Q: What does HSE give for Ni₃Fe₃Sb₂As (space group P6̄) (remark: not the ground state; doubtful: the cell and its end members may not have kept one structure)?
A: The mixing enthalpy with respect to P6̄2m FeNiAs and P6̄2m FeNiSb is -11.36 meV per atom.